[DFT (PBEsol)] FeMoWNb (Imm2): net magnetization = 0.3 μB/atom
[SevenNet-0 (machine-learned potential)] NiZnGa (Pmmm): G_Hill = 34.77 GPa, Young's modulus (Voigt–Reuss–Hill average) = 94.43 GPa, ν (Hill average) = 0.358, isotropic aggregate VP = 4.715 km/s, shear sound speed (polycrystalline) = 2.219 km/s, θD from elastic constants = 300.2 K